Simulation summary

Task: estimate the RPBE ΔSCF on r2SCAN+rVV10 geometries result for a surface Ir atom (bonded to 9 Ir, and to Si of the adsorbate; 1.2 Å below the adsorbate-free surface's top heavy atom) beside reacted SiH2I2 (split into HISi (on Ir and O), OH (with O from the slab, with no bond to the surface) and I (on Ir)) on Ir(111)-(2×2) with 0.25 ML of O in fcc sites (surface coverage 0.98 nm⁻²) (remark: its lab check passed, but had no case like this; other products may be lower).
Answer: core-level Ir 4f7/2 binding energy (from the Fermi level, calibrated to one measured line) 60.65 eV and core-level Ir 4f7/2 binding-energy shift (relative to the substrate's own line) -0.16 eV